{"compound": "tetragonal (P42/nmc) HfO2 with Sc on 12.5% of the cation sites and compensating vacancies on 3.12% of the O sites", "system": "stress-free, one quasi-random Hf28Sc4O62 cell", "method": "r²SCAN+rVV10", "remark": "the tetragonal cell is distorted, and is tetragonal only on average", "Born effective charge Z* of Sc (average) [e]": 3.89, "Born effective charge Z* of Hf (average) [e]": 5.20, "Born effective charge Z* of O (average) [e]": -2.60}
{"compound": "polar orthorhombic Hf0.75Zr0.25O2 (space group 29) with cation-site Sc at 6.25% and compensating O vacancies on 1.56% of the O sublattice", "system": "fully relaxed Hf23Zr7Sc2O63 supercell, one special quasi-random structure", "method": "r²SCAN+rVV10", "Born effective charge Z* of Sc (average) [e]": 3.91, "Born effective charge Z* of Hf (average) [e]": 5.19, "Born effective charge Z* of Zr (average) [e]": 5.30, "Born effective charge Z* of O (average) [e]": -2.61}
{"compound": "monoclinic P21/c HfO2 with 6.25% cation-site Sc doping and 1.56% of O sites vacant for charge compensation", "system": "coherent with the (111) plane of the polar phase at -1% biaxial strain, in its own most stable orientation, one SQS supercell (Hf30Sc2O63)", "method": "r²SCAN+rVV10", "remark": "the monoclinic phase is strongly distorted", "Born effective charge Z* of Sc (average) [e]": 3.92, "Born effective charge Z* of Hf (average) [e]": 5.15, "Born effective charge Z* of O (average) [e]": -2.58}
{"compound": "tetragonal (P42/nmc) ZrO2 with Sc on 6.25% of the cation sites and compensating vacancies on 1.56% of the O sites", "system": "clamped to the polar phase's (001) plane at -1% biaxial strain, in its own lowest orientation, one quasi-random Zr30Sc2O63 cell", "method": "r²SCAN+rVV10", "Born effective charge Z* of Sc (average) [e]": 3.98, "Born effective charge Z* of Zr (average) [e]": 5.42, "Born effective charge Z* of O (average) [e]": -2.71}
{"compound": "charge-compensated Sc-doped tetragonal Hf0.5Zr0.5O2 (P42/nmc) with Sc on 6.25% of cation sites and vacancies on 1.56% of O sites", "system": "coherent with the (111) plane of the polar phase at -1% biaxial strain, in its own most stable orientation, one SQS supercell (Hf15Zr15Sc2O63)", "method": "r²SCAN+rVV10", "Born effective charge Z* of Sc (average) [e]": 3.94, "Born effective charge Z* of Hf (average) [e]": 5.27, "Born effective charge Z* of Zr (average) [e]": 5.38, "Born effective charge Z* of O (average) [e]": -2.66}
{"compound": "Sc,Ta-codoped polar orthorhombic ZrO2 (Pca2₁) with 12.5% Sc and 12.5% Ta on the cation sites", "system": "fully relaxed Zr24Sc4Ta4O64 supercell, one special quasi-random structure", "method": "r²SCAN+rVV10", "Born effective charge Z* of Sc (average) [e]": 4.05, "Born effective charge Z* of Zr (average) [e]": 5.39, "Born effective charge Z* of Ta (average) [e]": 6.31, "Born effective charge Z* of O (average) [e]": -2.67}
{"compound": "Sc/Ta co-doped tetragonal HfO2 (P42/nmc) with 12.5% Sc and 12.5% Ta on the cation sites", "system": "fully relaxed Hf24Sc4Ta4O64 supercell, one special quasi-random structure", "method": "r²SCAN+rVV10", "remark": "the tetragonal cell is distorted, and is tetragonal only on average", "Born effective charge Z* of Sc (average) [e]": 4.00, "Born effective charge Z* of Hf (average) [e]": 5.27, "Born effective charge Z* of Ta (average) [e]": 6.11, "Born effective charge Z* of O (average) [e]": -2.61}
{"compound": "Sc/W co-doped tetragonal HfO2 (P42/nmc) with 6.25% Sc and 3.12% W on the cation sites", "system": "fully relaxed Hf29Sc2WO64 supercell, one special quasi-random structure", "method": "r²SCAN+rVV10", "Born effective charge Z* of Sc (average) [e]": 4.03, "Born effective charge Z* of Hf (average) [e]": 5.29, "Born effective charge Z* of W (average) [e]": 6.22, "Born effective charge Z* of O (average) [e]": -2.62}
{"compound": "polar orthorhombic HfO2 (space group 29) with cation-site Sc at 18.8% and compensating O vacancies on 4.69% of the O sublattice", "system": "fully relaxed Hf26Sc6O61 supercell, one special quasi-random structure", "method": "r²SCAN+rVV10", "remark": "the polar phase is strongly distorted; a more distorted form of the stress-free polar phase is lower", "Born effective charge Z* of Sc (average) [e]": 3.93, "Born effective charge Z* of Hf (average) [e]": 5.14, "Born effective charge Z* of O (average) [e]": -2.58}
{"compound": "monoclinic (P21/c) Hf0.5Zr0.5O2 with Sc on 3.12% of the cation sites and P on 3.12% of the cation sites", "system": "stress-free, one quasi-random Hf15Zr15ScPO64 cell", "method": "r²SCAN+rVV10", "Born effective charge Z* of Sc (average) [e]": 3.98, "Born effective charge Z* of Hf (average) [e]": 5.21, "Born effective charge Z* of Zr (average) [e]": 5.22, "Born effective charge Z* of P (average) [e]": 4.14, "Born effective charge Z* of O (average) [e]": -2.57}
{"compound": "polar orthorhombic HfO2 (space group 29) with cation-site Sc at 12.5% and compensating O vacancies on 3.12% of the O sublattice", "system": "(001) thin film under -2% biaxial strain, one quasirandom Hf28Sc4O62 supercell", "method": "r²SCAN+rVV10", "Born effective charge Z* of Sc (average) [e]": 3.94, "Born effective charge Z* of Hf (average) [e]": 5.15, "Born effective charge Z* of O (average) [e]": -2.58}
{"compound": "charge-compensated Sc-doped tetragonal ZrO2 (P42/nmc) with Sc on 12.5% of cation sites and vacancies on 3.12% of O sites", "system": "fully relaxed Zr28Sc4O62 supercell, one special quasi-random structure", "method": "r²SCAN+rVV10", "Born effective charge Z* of Sc (average) [e]": 3.96, "Born effective charge Z* of Zr (average) [e]": 5.40, "Born effective charge Z* of O (average) [e]": -2.70}